Calculated properties

Q: What does PBE0@PBE give for the (001) surface of RuTe2 (Pa-3) (6.5 Å film)?
A: The VBM depth below vacuum is 5.7 eV.

Q: What does r²SCAN give for the In4GaP5 (11-20) surface (R3m, rhombohedral) (6.1 Å slab)?
A: The VBM depth below vacuum is 5.5 eV.

Task: estimate the GGA-PBEsol result for a (110)-oriented slab of InAs (thickness ≈ 11 Å).
Answer: VBM depth below vacuum 4.9 eV

Task: estimate the PBE+D3(BJ) result for an isolated sheet of ZrSSe (P6_3mc, hexagonal) (1-layer slab) (remark: doubtful).
Answer: VBM depth below vacuum 6.5 eV

Task: estimate the r²SCAN result for the (100) surface of KO3Cl (Pnma) (13.8 Å film).
Answer: VBM depth below vacuum 6.8 eV

Q: What does PBE0+D3(BJ)-ATM give for a sheet of Cu2SO4 (Fddd) (1 layer)?
A: The VBM depth below vacuum is 6.6 eV.

Task: estimate the GGA-PBE result for a (110)-oriented slab of ScInN2 (~9 Å slab cut parallel to the {100} planes of the cubic parent structure).
Answer: VBM depth below vacuum 3.8 eV

Task: estimate the GGA-PBE result for a sheet of PbSnO2 (P21/m) (1 layer).
Answer: VBM depth below vacuum 4.5 eV

Task: estimate the PBE0+D3(BJ) result for the (11-20) surface of Cd2Zn2S3Te (P3m1) (10.1 Å film).
Answer: VBM depth below vacuum 5.9 eV

Q: What does HSE06@PBE give for the Al2B3P5 (0 1 0) surface (Cm, monoclinic) (3.4 Å slab)?
A: The VBM depth below vacuum is 6.1 eV.

Q: What does GGA-PBE give for the cubic AlAs (1 1 0) surface (10.1 Å slab)?
A: The VBM depth below vacuum is 5.3 eV.
Measurements on AlAs (F-43m) find an ionisation energy of 6 eV.

Q: What does r²SCAN give for an isolated sheet of TlInI2 (remark: doubtful)?
A: The VBM depth below vacuum is 5.1 eV.

Task: estimate the LDA result for a sheet of SnGeSe2 (Pmc21) (2 layers) (remark: doubtful).
Answer: VBM depth below vacuum 5.0 eV

Q: What does GGA-PBEsol give for the GaBP2 (11-20) surface (P3m1, trigonal) (3.5 Å slab)?
A: The VBM depth below vacuum is 5.6 eV.

Q: What does r2SCAN+D3(BJ) give for the InGa3N4 (0 1 0) surface (Cm, monoclinic) (6.5 Å slab)?
A: The VBM depth below vacuum is 5.9 eV.

Task: estimate the PBE+D4 result for the GaAlNP (11-20) surface (R3m, rhombohedral) (3.5 Å slab).
Answer: VBM depth below vacuum 4.9 eV

Q: What does r2SCAN+D3(BJ) give for a sheet of Cu2WS4 (P-42m) (3 layers)?
A: The VBM depth below vacuum is 5.9 eV.

Q: What does GGA-PBE give for the Ga2Al3PAs4 (1 0 0) surface (I-4m2, tetragonal) (8.0 Å slab)?
A: The VBM depth below vacuum is 5.1 eV.

Q: What does GGA-PBEsol give for the (11-20) surface of Sc2CS (P3m1) (5.6 Å film)?
A: The VBM depth below vacuum is 3.6 eV.

Q: What does GGA-PBEsol give for the Y2O3 (0 0 1) surface (P-42_1c, tetragonal) (5.9 Å slab)?
A: The VBM depth below vacuum is 4.1 eV.

Q: What does SCAN give for an isolated sheet of ScSbSe2Te (R3m, rhombohedral) (1-layer slab) (remark: doubtful)?
A: The VBM depth below vacuum is 4.8 eV.

Q: What does HSE give for a sheet of ScGe2SbS5 (P3m1) (1 layer) (remark: doubtful)?
A: The VBM depth below vacuum is 6.9 eV.

Q: What does PBE+D3(BJ) give for an isolated sheet of BiSb3Se4Te2 (Pm, monoclinic) (2-layer)?
A: The VBM depth below vacuum is 5.2 eV.

Task: estimate the PBE+D3(BJ) result for an isolated sheet of hexagonal GaTe (2-layer).
Answer: VBM depth below vacuum 4.9 eV
As measured, GaTe (C2/m) has an ionisation energy of 4.95 eV.